compound, system, method, remark, intrinsic-atomic-orbital (IAO) charge of N (ground state) [e]
SiO2 on the polar faces of Al0.25Ga0.75N, N atom (bonded to 1 Al at 1.90 Å and 3 Ga at 1.95 to 1.97 Å; 3.9 Å from the defect's centre; 5.9 Å into the Al0.25Ga0.75N from the interface at the N face (000-1) of Al0.25Ga0.75N) at interstitial H (charge -1; 4.5 Å into the Al0.25Ga0.75N from the interface at the N face (000-1) of Al0.25Ga0.75N) in a stack, HSE06, one small model of the interface, -0.91
Si(001) with an overlayer of Si4O5N2, "N atom (bonded to 3 Si at 1.74 to 1.75 Å; 2.8 Å from the defect's centre; 1.4 Å into the amorphous Si4O5N2 from the interface) at a Si dangling bond (backed by three Si, a centre of the Pb family) with N in place of the Si (charge 0; 0.8 Å into the Si from the interface) in a stack", HSE06, one small model of the interface, -1.13
GaN/Si3N4 heterostructure formed on the polar surfaces of GaN, N atom (bonded to 4 Si at 1.86 to 1.95 Å; 3.2 Å from the defect's centre; 3.8 Å into the amorphous Si3N4 from the interface at the Ga face (0001) of GaN) at an N vacancy (charge +1; 5.3 Å into the amorphous Si3N4 from the interface at the N face (000-1) of GaN) in a stack, HSE06, one small model of the interface; includes a wider rearrangement of the stack; atoms move off their sites; a bond of the stack has broken, -0.98
SiO2 on GaN(1-100), N atom (bonded to 3 Ga at 1.92 to 1.93 Å; 0.0 Å from the defect's centre; 1.0 Å into the GaN from the interface) at an N dangling bond (backed by three Ga) (charge 0; spin moment 1 μB; 1.0 Å into the GaN from the interface) in a stack, HSE06, one small model of the interface, -0.57